DFT results

Task: estimate the PBEsol result for rhombohedral Na$_2$TaBiO$_6$ [R3] (ε$_{biax}$ = -1.6% in the (10$\bar{1}$0) plane).
Answer: lowest q = 0 optical phonon frequency ν$_{opt}$ (minus sign if imaginary) 33.72 1/cm, average high-frequency dielectric constant 5.786 and zero-frequency electronic refractive index (directional average) 2.405

Task: estimate the LDA (VWN) result for hexagonal Rh$_4$CuAl$_5$ [P$\bar{6}$m2].
Answer: computed band gap E$_g$ 0.00 eV

Q: What does BEEF-vdW give for ZrAuAl [P63/mmc] (-3% uniaxial strain along [11-20])?
A: The D(E) averaged from about 0.2 eV below to about 0.2 eV above E$_F$ is 0.888 states/eV per atom, the energy relative to the unstrained structure is 6.827 meV atom⁻¹ and the σ$_{uniaxial}$ (tensile > 0) is -3.573 GPa.

Q: What does MACE-MPA-0 (machine-learned potential) give for ScZn2SbO6 [R3] (+3.6% uniaxial strain along [0001], other dimensions held)?
A: The energy relative to the unstrained structure is 9.034 meV atom⁻¹ and the σ$_{uniaxial}$ (tensile > 0) is 5.788 GPa.